DFT results

Formula; Symmetry; Case; Method; Result
Si2N2O; -; Si primary knock-on atom (PKA), sinoite structure (c < b < a), 3 N and 1 O neighbours, 200-atom cell, 0 K, knock-on about 3° from [100], 59° from a bonded-neighbour direction, line of flight 1.5 Å from the N atom 0.9 Å ahead, one 51.4 eV recoil event; r2SCAN molecular dynamics; "time at which the potential energy reaches its maximum 83.2 fs; PKA displacement at the potential energy maximum 4.68 Å; shortest N-N interatomic distance in the supercell during the trajectory 2.37 Å; minimum N–O distance reached in the cell 1.83 Å; minimum N–Si distance reached in the cell 1.41 Å; shortest O-O interatomic distance in the supercell during the trajectory 2.03 Å"
GaN; #186; Ga primary knock-on atom (PKA), WZ, PKA coordinated by 4 N, 192 atoms, 0 K, recoil ≈3° off a bond axis and toward that neighbor, 3° to a PKA→bonded neighbor vector, 108° to c, impact parameter b = 0.1 Å for N 1.9 Å downrange, single run, E_PKA = 27.1 eV; r2SCAN molecular dynamics; "time at which the potential energy reaches its maximum 103.2 fs; PKA displacement at the potential energy maximum 2.41 Å; shortest Ga-Ga interatomic distance in the supercell during the trajectory 2.07 Å; minimum Ga–N distance reached in the cell 1.42 Å; shortest N-N interatomic distance in the supercell during the trajectory 1.18 Å"